Q: What does BEEF-vdW give for a (001) slab of scandium digermanide (No. 63) (9.4 Å film)?
A: The E_vac − EF is 4.25 eV.

Task: estimate the PBEsol result for a neutral phosphorus-on-tin antisite (PSn) in SnPd4BaP2 (No. 123) (32-atom cell).
Answer: mean density of states in a window of roughly ±0.4 eV centred on EF 0.573 states/eV per atom

Task: estimate the r2SCAN result for V2Sc (No. 139).
Answer: atomic volume 16.8 A^3/atom

Task: estimate the r²SCAN+D3(BJ)-ATM result for Ga substituting for Cd in Pt5CdP (P4/mmm) (1 in 4).
Answer: mean density of states in a window of roughly ±0.4 eV centred on EF 0.352 states/eV per atom

Task: estimate the r²SCAN+D3(BJ) result for a neutral Au vacancy in Ba2AuO2Cl (R-3m) (42-atom cell, from the pure elements).
Answer: formation energy E_f 2.13 eV

Task: estimate the r²SCAN+D3(BJ)-ATM result for Rb2YScS4 (P-3m1).
Answer: formation energy per atom -2.16 eV per atom

Task: estimate the HSE06 result for a zinc-for-mercury substitution (ZnHg) (site 1 of 2) in ordered Mg0.2Cd0.4Hg0.4Te (No. 8) (1 in 6).
Answer: calculated largest energy gap near the Fermi level 1.241 eV and calculated ε(lowest unoccupied) − ε(highest occupied) 1.241 eV

Q: What does r2SCAN give for a film, in (001) orientation, of InZn2La (about 8 Å thick (on the ordered crystal's own axes), with Sn for the outermost In)?
A: The E_vac − EF is 3.19 eV.

Task: estimate the r²SCAN+D4 result for the (11-20) surface of InGa3P3As (R3m) (5.9 Å film).
Answer: E_surf 0.89 J/m²

Task: estimate the rMGGAC result for the (100) surface of LaNiGe3 (I4mm) (8.7 Å film) (remark: doubtful).
Answer: mean density of states in a window of roughly ±0.2 eV centred on EF 0.256 states/eV per atom

Q: What does HSE06 give for a germanium-for-silicon substitution (GeSi) in ordered ZnSn0.5Si0.5N2 (No. 31) (1 in 4)?
A: The calculated largest energy gap near the Fermi level is 2.463 eV and the calculated ε(lowest unoccupied) − ε(highest occupied) is 2.463 eV.

Q: What does HISS give for ZrAg2Sn (Fm-3m)?
A: The calculated bandgap energy is 0.00 eV.